DFT results

Formula; Symmetry; System; Functional; Remark; Result
copper (Cu); Fm-3m; W-C pair (W on Cu's site and interstitial C), 108-atom host supercell; PBEsol on rescaled r2SCAN geometries; not checked against measurements; binding energy (most stable structure identified, positive for attraction and negative for repulsion) 1.163 eV
gaseous Ru(cod)(CO)3⁺; -; doublet, cation of: tricarbonyl(1,5-cyclooctadiene)ruthenium; ωB97X-D3(BJ); -; "net atomic charge of ruthenium in the Hirshfeld scheme 0.35 e; Hirshfeld charge on the 1,5-cyclooctadiene ligand 0.41 e; Hirshfeld partial charge on each coordinated CO 0.08 e; Ru Hirshfeld spin population 0.58; Hirshfeld spin population on the 1,5-cyclooctadiene ligand 0.21; lowest Hirshfeld spin population among the carbonyl ligands 0.06"